DFT results

| formula | case | method | remark | Ea from the adsorbed state [eV] | TS energy vs. separated reactants [eV] | energy barrier of the reverse step [eV] | overall energy barrier (largest rise from any state to a later one) [eV] |
|---|---|---|---|---|---|---|---|
| clean Si(001)-2×1 at an in-plane strain of +1.5% | reaction SiH2Cl2(g) → SiH2Cl* + Cl* (dissociative adsorption; the two halves go to the two atoms of one dimer) at whichever two nearby dimer atoms give the lowest path (bare Si and bare Si), 2.44 nm² cell | RPBE//r2SCAN+rVV10 | r2SCAN+rVV10 missed its lab check on barriers; a barrierless path may exist | 0.19 | 0.31 | 1.90 | 0.31 |